First-principles data

The point defect Mo_i in GaN (charge +2, spin 1, about Cs symmetry, nucleus: Ga with 3 N at 1.81 to 2.07 Å, 1 Mo at 2.31 Å and 1 Ga at 2.73 Å, 2.31 Å from the atom with the most spin) was studied in PBEsol on HSE06 geometries, where its ⁶⁹Ga nuclear quadrupole coupling eQV_zz/h equals -81.9 MHz and its local spin population from Voronoi analysis equals 0.003 electrons. Within DD-PBE0 on HSE06 geometries, the Ti_Ga-O_i associate in β-Ga2O3 (charge 0, spin 1/2, on the Ga site with 6 O at a mean 2.00 Å, about C1 symmetry, nucleus: Ga with 6 O at 1.88 to 2.14 Å, 3.35 Å from the atom with the most spin) (remark: this charge is never the stable one) is found to have a ⁶⁹Ga nuclear quadrupole coupling eQV_zz/h of -20.2 MHz and a local spin population from Voronoi analysis of -0.001 electrons.